formula; system; functional; remark; ⁶⁷Zn C_Q [MHz]; quadrupole asymmetry parameter η
a-GaZnO (Ga:Zn = 1:5); "Zn atom (bonded to 4 O; to 5 O without the defect; 2.28 Å from the defect) at an O vacancy holding one H (charge -1; as H on metal; the missing O was bonded to 1 Ga and 3 Zn; nearest metals Ga at 1.7 Å, Zn at 1.8 Å, Zn at 2.3 Å, Zn at 2.6 Å and Zn at 3.1 Å)"; r2SCAN; "such values missed their lab check; a learned potential made the glass; it may ionize in a larger cell; metals trap two of the electrons, and in HSE06 such forms are almost never as stable as charge +1"; 22.7; 0.45